Computed values

formula & case & functional & calculated smallest direct gap [eV] \\
\hline
zinc-blende Si$_{0.5}$Ge$_{0.5}$ & (110) facet, 5.9 Å film, hydrogen-capped & revTPSS & 1.523 \\